Cs2RbRuO4 (space group No. 5)
functional: r2SCAN
abs(CQ) for Ru: 12.4 MHz
highest zero-field quadrupole resonance frequency of the Ru nuclei: 3.70 MHz

Sr2BiGaO5 (space group No. 36)
functional: r2SCAN
abs(CQ) for Ga: 12.1 MHz
highest zero-field quadrupole resonance frequency of the Ga nuclei: 6.09 MHz

C14H13BrClN3O3 (space group No. 2)
functional: r²SCAN+rVV10
abs(CQ) for Cl: 69.5 MHz
highest zero-field quadrupole resonance frequency of the Cl nuclei: 34.8 MHz

AuSe4S2Cl2 (space group No. 2)
functional: r²SCAN+rVV10
abs(CQ) for Cl: 35.7 MHz
highest zero-field quadrupole resonance frequency of the Cl nuclei: 17.9 MHz

strontium nitrate (space group No. 205)
functional: r2SCAN
abs(CQ) for N: 0.222 MHz
highest zero-field quadrupole resonance frequency of the N nuclei: 0.167 MHz
electric field gradient (EFG) Vzz at oxygen nuclei: 21.2 ×10²¹ V/m²
electric field gradient asymmetry η at the oxygen nucleus: 0.71
abs(CQ) for O: 13.1 MHz
highest zero-field quadrupole resonance frequency of the O nuclei: 3.64 MHz

BiMgIO6 (space group No. 149)
functional: r2SCAN
abs(CQ) for Mg: 4.26 MHz
highest zero-field quadrupole resonance frequency of the Mg nuclei: 1.28 MHz
electric field gradient (EFG) Vzz at iodine nuclei: 1.25 ×10²¹ V/m²
electric field gradient asymmetry η at the iodine nucleus: 0.00
abs(CQ) for I: 20.7 MHz
highest zero-field quadrupole resonance frequency of the I nuclei: 6.22 MHz

La2MgAu3Ge4 (space group P-4m2)
functional: r2SCAN
abs(CQ) for Mg: 4.86 MHz
highest zero-field quadrupole resonance frequency of the Mg nuclei: 1.46 MHz

Ca6VN5 (space group No. 193)
functional: r2SCAN
abs(CQ) for V: 17.9 MHz
highest zero-field quadrupole resonance frequency of the V nuclei: 3.84 MHz

BaCaMg2Ga2 (space group P-3m1)
functional: r2SCAN
abs(CQ) for Ca: 0.602 MHz
highest zero-field quadrupole resonance frequency of the Ca nuclei: 0.129 MHz
electric field gradient (EFG) Vzz at magnesium nuclei: 1.34 ×10²¹ V/m²
electric field gradient asymmetry η at the magnesium nucleus: 0.00
abs(CQ) for Mg: 6.43 MHz
highest zero-field quadrupole resonance frequency of the Mg nuclei: 1.93 MHz

Zr4Cu3Zn (space group No. 123)
functional: r2SCAN
abs(CQ) for Zn: 1.86 MHz
highest zero-field quadrupole resonance frequency of the Zn nuclei: 0.559 MHz

VNi9Zn2 (space group P4/mmm)
functional: r2SCAN
abs(CQ) for Zn: 0.456 MHz
highest zero-field quadrupole resonance frequency of the Zn nuclei: 0.137 MHz

ThPd (space group Pnma)
functional: r2SCAN
abs(CQ) for Pd: 115 MHz
highest zero-field quadrupole resonance frequency of the Pd nuclei: 34.3 MHz

LiLa4NiO8 (space group No. 65)
functional: r²SCAN+U
abs(CQ) for Ni: 11.5 MHz
highest zero-field quadrupole resonance frequency of the Ni nuclei: 5.77 MHz

SrMnGe3 (space group P63/mmc)
functional: r2SCAN
abs(CQ) for Mn: 10.7 MHz
highest zero-field quadrupole resonance frequency of the Mn nuclei: 3.22 MHz
electric field gradient (EFG) Vzz at germanium nuclei: 1.83 ×10²¹ V/m²
electric field gradient asymmetry η at the germanium nucleus: 0.93
abs(CQ) for Ge: 8.67 MHz
highest zero-field quadrupole resonance frequency of the Ge nuclei: 1.34 MHz

CuGaSn (space group No. 166)
functional: r2SCAN
abs(CQ) for Ga: 7.87 MHz
highest zero-field quadrupole resonance frequency of the Ga nuclei: 3.93 MHz
electric field gradient (EFG) Vzz at tin nuclei: 6.46 ×10²¹ V/m²
electric field gradient asymmetry η at the tin nucleus: 0.00

Ag2HgSeI2 (space group No. 36)
functional: r²SCAN+rVV10
abs(CQ) for I: 104 MHz
highest zero-field quadrupole resonance frequency of the I nuclei: 27.7 MHz